Simulation summary

Task: estimate the PET-MAD-S 1.6 (machine-learned potential) result for a neutral N vacancy in ZrMoN2 (space group P-6m2) (36-atom cell, from the pure elements).
Answer: formation energy 2.6 eV

Task: estimate the PET-OMat-S (machine-learned potential) result for the neutral Al_Sc defect in AlGa₂ScN₄ (space group P-42m) (pure-element reservoirs, 32-atom supercell).
Answer: formation energy 0.0 eV

Task: estimate the PBEsol result for a neutral Ti vacancy in Ti2Zr3Al (space group R32) (24-atom cell, from the pure elements).
Answer: formation energy 1.7 eV

Task: estimate the PET-OMat-S+D3(BJ) (machine-learned potential) result for a neutral S vacancy (site 3 of 6) in Cd5HgS6 (space group Cm) (24-atom cell, from the pure elements).
Answer: formation energy 2.8 eV

Task: estimate the r2SCAN result for the neutral Vac_Cu defect (site 1 of 4) in Cu₇Pd (space group Pmmm) (32-atom simulation cell, Pd-rich chemical potentials) (remark: doubtful: it includes the strain energy of another functional's geometry).
Answer: formation energy 1.0 eV

Q: What does PBEsol give for the neutral Vac_Hf defect (6-fold site) in Zr₂Hf₂CN₂ (space group R3m) (pure-element reservoirs, 28-atom supercell)?
A: The formation energy is 5.8 eV.

Q: What does PET-OMat-S (machine-learned potential) give for the neutral Vac_Hg defect in PbHgNa₂Li₄ (space group P4/mmm) (pure-element reservoirs, 32-atom supercell)?
A: The formation energy is 1.4 eV.

Task: estimate the rev-vdW-DF2 result for a neutral Pt-on-Se antisite in Pt2S2SeTe (space group P3m1) (24-atom cell, from the pure elements).
Answer: formation energy 0.9 eV

Q: What does r2SCAN+rVV10 give for the neutral Sc_Ga defect (site 1 of 2) in Al₃Ga₂ScN₆ (space group Cm) (pure-element reservoirs, 36-atom supercell)?
A: The formation energy is -2.2 eV.

Q: What does PBE give for the neutral Oᵢ defect in Ti₃Se₂O₄ (space group C2) (pure-element reservoirs, 27-atom supercell)?
A: The formation energy is -2.7 eV.

Task: estimate the PBE result for the neutral Vac_Co defect (next to 4 F and 2 O) in Co₅NaO₃F₅ (space group Cm) (pure-element reservoirs, 28-atom supercell) (remark: not the ground state; doubtful).
Answer: formation energy -0.2 eV

Task: estimate the PBEsol result for the neutral Teᵢ defect in Zn₂SeTe (space group P3m1) (pure-element reservoirs, 36-atom supercell) (remark: doubtful: it includes the strain energy of another functional's geometry).
Answer: formation energy 1.7 eV

Task: estimate the r2SCAN result for a neutral Ge-on-Si antisite (next to 1 Ge and 3 Sn) in Sn2Ge3Si3 (space group Pm) (32-atom cell, from the pure elements).
Answer: formation energy -0.1 eV

Q: What does PBE give for the neutral Vac_S defect in Sn₂MgSSe₂ (space group P-3m1) (pure-element reservoirs, 24-atom supercell)?
A: The formation energy is 1.9 eV.

Q: What does PET-OMat-S (machine-learned potential) give for a neutral La interstitial in La2MnSb4 (space group P-4m2) (28-atom cell, from the pure elements)?
A: The formation energy is 0.5 eV.

Q: What does rev-vdW-DF2 give for a neutral Si-on-Ge antisite in Mg2GeSiN4 (space group Pc) (32-atom cell, from the pure elements) (remark: doubtful: it includes the strain energy of another functional's geometry)?
A: The formation energy is -2.6 eV.

Task: estimate the LDA result for a neutral As vacancy in Ga4AsP3 (space group P-43m) (32-atom cell, from the pure elements) (remark: doubtful: it includes the strain energy of another functional's geometry).
Answer: formation energy 3.8 eV

Task: estimate the r2SCAN result for the neutral Vac_O defect (site 2 of 3) in GeSi₂O₆ (space group C2) (pure-element reservoirs, 36-atom supercell).
Answer: formation energy 4.4 eV

Task: estimate the r2SCAN+D3(BJ) result for a neutral Nb vacancy in NbMoS2Se2 (space group P3m1) (24-atom cell, from the pure elements).
Answer: formation energy 4.9 eV

Q: What does r2SCAN give for the neutral Vac_Zn defect in ZnMg₅O₆ (space group Amm2) (pure-element reservoirs, 48-atom supercell) (remark: doubtful: it includes the strain energy of another functional's geometry)?
A: The formation energy is 5.3 eV.

Q: What does r2SCAN give for the neutral Vac_Se defect (site 4 of 4) in MoW₃Se₈ (space group Imm2) (pure-element reservoirs, 24-atom supercell) (remark: doubtful: it includes the strain energy of another functional's geometry)?
A: The formation energy is 3.3 eV.

Q: What does PBE give for the neutral Vac_Ag defect in Ag₂Sr (space group Imma) (24-atom simulation cell, Ag-rich chemical potentials)?
A: The formation energy is 0.7 eV.

Task: estimate the SevenNet-l3i5 (machine-learned potential) result for a neutral Ge vacancy in GeTi3O8 (space group C2/m) (48-atom cell, from the pure elements).
Answer: formation energy 9.2 eV

Q: What does PET-OMat-S (machine-learned potential) give for the neutral Hf_Zr defect (site 3 of 3) in Zr₃HfO₈ (space group P1) (pure-element reservoirs, 36-atom supercell)?
A: The formation energy is -0.3 eV.

Q: What does PBEsol give for the neutral Vac_Mg defect (site 2 of 3) in Mg₇Li (space group P-6m2) (in-plane strain: +0.5% biaxial, plane: (0001), cell size: 48 atoms, μ_Li at the Li-rich limit)?
A: The formation energy is 0.8 eV.

Task: estimate the PBE result for a neutral H interstitial in SiC (space group Amm2) (under +3% of biaxial strain in the (001) plane (on the ordered crystal's own axes), 32-atom cell, Si-rich) (remark: doubtful: it includes the strain energy of another functional's geometry).
Answer: formation energy 1.2 eV

Q: What does PET-OMat-S+D3(BJ) (machine-learned potential) give for the neutral Vac_S defect (site 1 of 4) in K₂Sb₄S₇ (space group C2/c) (pure-element reservoirs, 26-atom supercell)?
A: The formation energy is 1.6 eV.

Task: estimate the MACE-MPA-0 (machine-learned potential) result for the neutral Vac_Ge defect (site 1 of 5) in SiGe (space group Cm) (30-atom simulation cell, Ge-rich chemical potentials).
Answer: formation energy 2.1 eV

Q: What does r2SCAN give for a neutral C vacancy (next to 2 Nb, 1 Ta and 3 V) in VTaNbC3 (space group P-1) (24-atom cell, from the pure elements) (remark: doubtful: it includes the strain energy of another functional's geometry)?
A: The formation energy is 0.0 eV.

Task: estimate the MACE-MPA-0 (machine-learned potential) result for the neutral Nᵢ defect in TiHfN (space group Pmn2₁) (pure-element reservoirs, 24-atom supercell).
Answer: formation energy -3.1 eV

Q: What does PBE give for a neutral Li vacancy in LiGaSe2 (space group R3m) (28-atom cell, from the pure elements)?
A: The formation energy is 2.7 eV.

Task: estimate the MACE-MPA-0+D3(BJ) (machine-learned potential) result for the neutral Hᵢ defect in Al₂AsSb (space group R3m) (pure-element reservoirs, 28-atom supercell).
Answer: formation energy 0.7 eV